Computed values

r²SCAN run on AuAsOS [P21], self-trapped electron finished: polaron self-trapping energy = 0.21 eV, level depth from the CBM (E_CBM − E) = 1.22 eV, structural distortion energy ΔE_dist = 1.01 eV, barrier height for site-to-site hopping = 0.15 eV